Calculated properties

Crystal, System, Method, Remark, ⁶⁷Zn C_Q [MHz], EFG asymmetry parameter η
a-InZnO (In:Zn = 1:2), "Zn atom (bonded to 4 O; 3.92 Å from the defect) at interstitial H (charge +1; as a hydroxyl; nearest metals Zn at 2.4 Å, Zn at 2.5 Å, Zn at 2.6 Å, In at 2.7 Å and Zn at 3.0 Å)", r²SCAN, such values missed their lab check; a learned potential made the glass, -17.7, 0.27